DFT results

* SnGeSi4 [P-1]: DFT (PBEsol) average nearest-neighbor distance around Sn (CN = 4) 2.590 Å
* Ag2CuSn [P21/m], (010) surface, 4.6 Å film: DFT (PBE) average DOS within approximately ±0.2 eV of the Fermi level 0.463 states/eV per atom
* NaAuTe [P63/mmc], (11-20)-oriented surface, 7.1 Å slab: HSEsol theoretical E_g (direct) 2.235 eV
* NbWMo2 [Cmm2], neutral W vacancy, 36-atom cell, from the pure elements: DFT (PBE) formation energy 3.79 eV
* RhCo2, (001)-oriented film, ~12 Å thick ({110} of the parent cubic lattice): DFT (PBEsol) workfunction 4.53 eV
* ordered InSe0.5S0.5 [P63mc], cadmium-on-indium substitution (CdIn) (next to 1 In and 3 Se), 1 in every 16 substituted: PBE+D3(BJ) theoretical largest spacing between adjacent energy levels near the Fermi level 0.405 eV, theoretical energy of the lowest unoccupied state relative to the highest occupied state 0.000 eV
* HfSeTe [P3m1], free-standing 2D crystal, 3-layer: PBE+D3(BJ) cleavage energy E_cl 0.48 J m⁻²
* Mo2CoS4 [C2/m], (001)-oriented surface, 10.8 Å slab: DFT (PBE) surface energy per unit area 1.75 J m⁻²